Computed values

amorphous HfO2 on amorphous SiO2, O atom (bonded to 3 Hf at 2.05 to 2.37 Å; 5.3 Å from the defect's centre; 2.5 Å into the amorphous HfO2 from the interface) at interstitial H (charge -1; 1.8 Å into the amorphous SiO2 from the interface) in a stack by PBEsol ΔSCF on HSE06 geometries (remark: atoms' shifts narrowly missed their lab check; one small model of the interface) -> O 1s core-level shift with respect to the mean binding energy in the interior of a-HfO2 without the defect -0.02 eV, initial-state part of ΔEB(O 1s) w.r.t. the mean EB of interior sites in amorphous HfO2 with the defect absent 0.01 eV, final-state relaxation component of the oxygen 1s photoemission shift from the average line inside the amorphous HfO2 before the defect is introduced -0.03 eV
baddeleyite (ZrO2), Ge_{Zr}–Sr_{Zr} center, charge -2, atom: O with 1 Ge at 1.81 Å, 1 Zr at 2.10 Å and 1 Sr at 2.39 Å, 1.8 Å from the defect by PBEsol ΔSCF on r2SCAN geometries (remark: such values missed their lab check) -> O 1s XPS chemical shift vs. the equivalent site in the defect-free crystal -0.55 eV, O 1s core-level binding energy shift relative to the average over O sites in the perfect crystal -0.77 eV
rhombohedral LaAlO3 (space group R-3c), Hf on Al's site next to a vacancy of La, charge -2, atom: O with 1 Al at 1.81 Å, 1 Hf at 1.97 Å and 3 La at 2.71 to 2.78 Å, 2.0 Å from the defect by r2SCAN ΔSCF (remark: such values missed their lab check) -> EB(O 1s) − EB(O 1s, perfect crystal) -0.16 eV, initial-state component of the oxygen 1s XPS chemical shift, referenced to the defect-free host -0.13 eV, ΔEB(O 1s) due to final-state effects (vs. the pristine host) -0.03 eV
Ti3AlC(001)/amorphous HfO2/Ti3AlC(001), O atom (bonded to 1 Ti at 2.00 Å and 2 Hf at 2.00 to 2.04 Å; 4.1 Å from the defect's centre; 2.0 Å into the amorphous HfO2 from the electrode's outer plane) at a C vacancy (2.0 Å into the electrode from the electrode's outer plane) in a stack by LAK ΔSCF on r2SCAN geometries (remark: atoms' shifts narrowly missed their lab check; one small model of the interface; the stack's own moments are left out) -> O 1s core-level shift relative to the same atom in the defect-free structure -0.05 eV
α-cristobalite SiO2(101) surface with 4.9 single silanol groups per nm², O atom (in C3H11AlNO3; bonded to 2 O) of the adsorbed product of the step O-AlH2(NMe3)* + O3 → O-AlH(NMe3)(OOOH)* (earlier: AlH3(NMe3) binds at O-H and loses H as H2), coverage 0.61 per nm² by PBEsol ΔSCF on r2SCAN+rVV10 geometries (remark: not checked against measurements; the product may have lower forms; less sure, as electrons probably drifted into a level that the hole pulls down) -> O 1s CLS vs. O bonded to 2 O in gas-phase O3 -5.57 eV
amorphous In-Ga-Zn oxide (In:Ga:Zn = 1:3:6), O atom (neighbours Zn at 1.89 Å (which has 4 O), Zn at 1.89 Å (4 O), In at 2.02 Å (5 O)), defect-free, quenched sample 7 by HSE06 ΔSCF on r2SCAN geometries (remark: not checked against measurements; a learned potential made the glass) -> O 1s core-level binding energy shift relative to the O average in the defect-free film -0.66 eV
amorphous ZrO2 on amorphous SiO2, O atom (bonded to 1 H at 0.96 Å, 1 Si at 1.67 Å and 1 Zr at 2.28 Å; bonded to the added H; 1.6 Å into the amorphous SiO2 from the interface) at interstitial H (charge +1; 2.0 Å into the amorphous SiO2 from the interface) in a stack by HSE06 ΔSCF (remark: atoms' shifts narrowly missed their lab check; one small model of the interface; includes this model's interface dipole; not converged with the cell's size) -> O 1s core-level shift with respect to the mean binding energy in the interior of a-ZrO2 without the defect 3.64 eV
amorphous Ga2O3 (a-Ga2O3), O atom (of a hydroxyl; neighbours Ga at 1.88 Å (which has 4 O), Ga at 1.88 Å (5 O); H at 1.015 Å; 1.01 Å from the defect) at interstitial H (charge -1; as a hydroxyl; nearest metals Ga at 2.4 Å, Ga at 2.4 Å, Ga at 2.5 Å, Ga at 3.0 Å and Ga at 3.2 Å) by LAK ΔSCF on r2SCAN geometries (remark: a learned potential made the glass; metals trap two of the electrons; without the cell's charged background, about 0.2 eV higher per unit of positive charge) -> O 1s core-level binding energy shift relative to the O average in the defect-free film 1.58 eV